First-principles data

At the r2SCAN level, ScWB$_2$ in P2/c, #13 shows an orbital-resolved DOS at E$_F$ for Sc 3d (eV⁻¹ per Sc atom) of 0.37, an orbital-resolved DOS at E$_F$ for W 5d (eV⁻¹ per W atom) of 0.62 and an orbital-resolved DOS at E$_F$ for B 2p (eV⁻¹ per B atom) of 0.078.

At the r2SCAN level, TiTa$_2$Fe$_8$Al in P3m1, #156 shows a formation energy of -0.1 eV atom⁻¹.